Simulation summary

When In2Sc3P4N (Cm) is calculated with r²SCAN, the formation energy per atom is -0.9 eV per atom.
When Zr2SiPTe2 (P-4m2) is calculated with r2SCAN+D3(BJ), the formation energy per atom is -1.0 eV per atom.
We ran HSE on Cs2LiCdF6 (I4/mmm) (remark: doubtful: it relaxed to a cell whose proportions differ from the given one's by over 8%) and found that its formation energy per atom is -2.3 eV per atom.
We ran r²SCAN on Sb2SiO5 (Cmc21) (remark: doubtful: it relaxed to a cell whose proportions differ from the given one's by over 8%) and found that its formation energy per atom is -2.0 eV per atom.
We ran rMS-RPBEl on Sn2PtS4Se2 (C2/m) (remark: doubtful: it includes the strain energy of another functional's geometry) and found that its formation energy per atom is -0.3 eV per atom.
We ran DFT-LDA on NbAgIn2 (P4/mmm) and found that its formation energy per atom is 0.0 eV per atom.
When Ti3V3C5N (P4/mmm) is calculated with r²SCAN, the formation energy per atom is -0.9 eV per atom.
When Li3WO3F3 (R3) is calculated with GGA-PBEsol, the formation energy per atom is -2.6 eV per atom.
We ran HSE on Mg4Bi (P-3m1) and found that its formation energy per atom is 0.0 eV per atom.
When BaSrRhGe (R3m) is calculated with PET-MAD-S 1.6 (machine-learned potential), the formation energy per atom is -0.6 eV per atom.
We ran mBEEF on CuIn2 (P4/nmm) (remark: doubtful: it includes the strain energy of another functional's geometry) and found that its formation energy per atom is 0.0 eV per atom.
When MgZn2S2Se (P3m1) is calculated with r2SCAN+D3(BJ) (remark: doubtful: it includes the strain energy of another functional's geometry), the formation energy per atom is -1.2 eV per atom.
When Na2SnCl4F2 (C2/m) is calculated with DFT-LDA (remark: doubtful: it includes the strain energy of another functional's geometry), the formation energy per atom is -1.9 eV per atom.
We ran RPA@r2SCAN on SrCo2Ge2 (I4/mmm) and found that its formation energy per atom is -0.4 eV per atom.
When ordered HgSe0.2Te0.8 (Imm2) is calculated with SCAN+rVV10, the formation energy per atom is -0.1 eV per atom.
When ordered Ca0.8Sr0.2O (I4/m) is calculated with SOGGA (remark: doubtful: it includes the strain energy of another functional's geometry), the formation energy per atom is -2.9 eV per atom.
When ZrCrAu8 (P4/m) is calculated with r²SCAN, the formation energy per atom is -0.3 eV per atom.
When TiAgZnSn (P4mm) is calculated with GAM, the formation energy per atom is -0.1 eV per atom.
When SeO2 (selenious anhydride) (P41212) is calculated with SevenNet-l3i5+D3(BJ) (machine-learned potential), the formation energy per atom is -0.7 eV per atom. In experiments on SeO2 (P42/mbc), the formation enthalpy is -230 kJ/mol (298 K).
We ran AM05 on ZrTa2Ru6In3 (Cmmm) (remark: doubtful: it includes the strain energy of another functional's geometry) and found that its formation energy per atom is -0.3 eV per atom.
We ran DFT-LDA on ZrNi2Cu (I-4m2) and found that its formation energy per atom is -0.4 eV per atom.
When PdPtSb (F-43m) is calculated with r²SCAN, the formation energy per atom is -0.3 eV per atom.
When Na2HgTe2 (P21/m) is calculated with GGA-PBEsol, the formation energy per atom is -0.5 eV per atom.
We ran DFT-LDA on ordered In0.4Ga0.6N (Imm2) (remark: doubtful: it includes the strain energy of another functional's geometry) and found that its formation energy per atom is -0.5 eV per atom.
We ran r2SCAN+D3(BJ) on Y2InSbTe6 (Cm) and found that its formation energy per atom is -0.9 eV per atom.
When ordered In0.75Al0.25As (P-43m) is calculated with PET-OMat-S+D3(BJ) (machine-learned potential), the formation energy per atom is -0.2 eV per atom.
When CdHg2Zn2Te5 (I-4m2) is calculated with LAK (remark: doubtful: it includes the strain energy of another functional's geometry), the formation energy per atom is -0.4 eV per atom.
We ran SCAN on PtGeSi (F-43m) and found that its formation energy per atom is -0.1 eV per atom.
We ran GGA-PBEsol on TiTa2V3C3 (P3m1) and found that its formation energy per atom is -0.6 eV per atom.
When cubic calcium indium sulfide is calculated with SevenNet-0+D3(BJ) (machine-learned potential), the formation energy per atom is -1.1 eV per atom.
We ran PET-OMat-S (machine-learned potential) on In5AlN3P3 (P3m1) and found that its formation energy per atom is -0.1 eV per atom.
We ran GGA-PBEsol on Ti4AsInN2 (P-6m2) and found that its formation energy per atom is -1.3 eV per atom.